[r²SCAN] hexagonal Zr-Ta-Cu compound Zr2TaCu6 (P6/mmm): states at Fermi level with spin-orbit coupling = 0.43 per eV per atom, cohesive energy with spin-orbit coupling = 4.76 eV/atom